Q: What does PBE+D4 give for Ga2SeS (space group P3m1, #156) (P3m1 ordered phase, 0% dissimilar pairs) (remark: doubtful: it includes the strain energy of another functional's geometry)?
A: The E − E(P-6m2 order, 33% unlike pairs) is -0.430 meV/atom.

Task: estimate the rSCAN result for Al2SeS (space group P3m1, #156) (P3m1 ordered phase, 33% dissimilar pairs) (remark: doubtful: it includes the strain energy of another functional's geometry).
Answer: E − E(P-6m2 order, 33% unlike pairs) 0.200 meV/atom

Task: estimate the SCAN result for InTaScC (space group P-6m2, #187) (P-6m2 ordered phase, 0% dissimilar pairs) (remark: doubtful: it includes the strain energy of another functional's geometry).
Answer: E − E(P-6m2 order, 33% unlike pairs) 96.40 meV/atom